Calculated properties

Pb$_2$AsI in No. 160; DFT-r2SCAN; theoretical band gap 0.00 eV
In2Al2GaSb4As in Imm2; BEEF-vdW; theoretical band gap 0.00 eV
ordered Y$_2$Sc$_{0.5}$Al$_{0.5}$N$_3$ in No. 12; AK13; theoretical band gap 1.14 eV
ordered BaSe$_{0.5}$Te$_{0.5}$ in No. 160; DFT-r2SCAN; theoretical band gap 2.29 eV
GeTiO4 in C2221, on the lattice of GeSiO4; HSE03; theoretical band gap 5.53 eV
NbAlPb$_2$O$_6$ in No. 225, +2.4% shear strain between [001] and [110]; PBEsol0; theoretical band gap 4.49 eV
ordered KIBr$_{0.5}$Cl$_{0.5}$ in No. 1; HISS; theoretical band gap 3.38 eV
GaAl$_2$B$_2$P$_5$ in No. 8, +1.5% uniaxial strain along [010]; DSH; theoretical band gap 1.39 eV